Computed values

Task: estimate the DD-PBE0 on HSE06 geometries result for Pt_i in quartz (SiO2) (P3221) (charge -1, spin 1/2, about C1 symmetry, nucleus: Pt with 1 Si at 2.20 Å and 2 O at 2.34 to 2.35 Å, part of the defect and with the most spin) (remark: transition-metal guests' couplings missed their lab check; this charge is never the stable one; much of the isotropic part may be the PAW potential's error; the orbital term is left out, and may be large).
Answer: average of the three principal values of the ¹⁹⁵Pt hyperfine tensor 14447 MHz